Simulation summary

Cu3Pd in Pm-3m, cleavage on the (100) plane, L12 structure, cut between atomic planes 1.84 Å apart, with Cu outermost on one side and Cu and Pd on the other; DFT-r2SCAN; traction at a rigid opening displacement of 0.15 Å: 12.2 GPa; traction at a rigid opening displacement of 0.3 Å: 19.4 GPa; traction at a rigid opening displacement of 0.45 Å: 22.7 GPa; traction at a rigid opening displacement of 0.6 Å: 23.5 GPa; traction at a rigid opening displacement of 0.8 Å: 22.1 GPa; traction at a rigid opening displacement of 1.05 Å: 18.4 GPa
TiN in #225, brittle cleavage along a (100) sheet of Si solutes occupying Ti lattice sites, Si at 2.79 atoms per nm² = 1 per 4 primitive cells of the plane, no net charge, fracture between atomic planes spaced 2.12 Å, Ti+N-terminated on both sides; DFT-r2SCAN; traction at a rigid opening displacement of 2.2 Å: 2.39 GPa
Mo in Im-3m, cleavage through a sheet of interstitial H in the (100) plane, 5.03 H per nm² or 1 per 2 primitive cells of the plane, neutral cell, cut between atomic planes 1.58 Å apart; DFT-r2SCAN (remark: r2SCAN probably overstates the clean faces' magnetism); traction at a rigid opening displacement of 0.25 Å: 25.1 GPa; traction at a rigid opening displacement of 0.45 Å: 34.1 GPa; traction at a rigid opening displacement of 0.65 Å: 36.8 GPa; traction at a rigid opening displacement of 0.9 Å: 35.1 GPa; traction at a rigid opening displacement of 1.4 Å: 25.2 GPa; traction at a rigid opening displacement of 2.2 Å: 10.4 GPa
KTaO3 in Pm-3m, cleavage on the (100) plane, cubic perovskite structure, cut between atomic planes 2.00 Å apart, with K and O outermost on one side and Ta and O on the other; DFT-r2SCAN; traction at a rigid opening displacement of 0.15 Å: 19.0 GPa; traction at a rigid opening displacement of 0.3 Å: 26.6 GPa; traction at a rigid opening displacement of 0.45 Å: 28.4 GPa; traction at a rigid opening displacement of 0.6 Å: 27.4 GPa; traction at a rigid opening displacement of 0.8 Å: 24.2 GPa; traction at a rigid opening displacement of 1.05 Å: 19.4 GPa
Cu in #225, brittle cleavage along a (100) sheet of Al solutes occupying Cu lattice sites, 3.92 Al atoms/nm² (1 per 4 primitive surface cells), charge-neutral supercell, cleaved between atomic layers 1.79 Å apart; DFT-r2SCAN; traction at a rigid opening displacement of 0.25 Å: 17.7 GPa; traction at a rigid opening displacement of 0.45 Å: 22.6 GPa; traction at a rigid opening displacement of 0.56 Å: 23.2 GPa; traction at a rigid opening displacement of 0.65 Å: 22.9 GPa; traction at a rigid opening displacement of 0.9 Å: 20.3 GPa; traction at a rigid opening displacement of 1.4 Å: 12.4 GPa
CuAl₂ in #140, cleavage fracture on (110) planes, C16 structure, cleaved between planes 1.35 Å apart, 1 Al per surface cell in the outer layer of one face and 2 Al per cell on the other; DFT-r2SCAN; traction at a rigid opening displacement of 1.05 Å: 13.1 GPa; traction at a rigid opening displacement of 1.4 Å: 8.43 GPa; traction at a rigid opening displacement of 1.9 Å: 4.30 GPa; traction at a rigid opening displacement of 2.6 Å: 2.04 GPa; traction at a rigid opening displacement of 3.6 Å: 0.60 GPa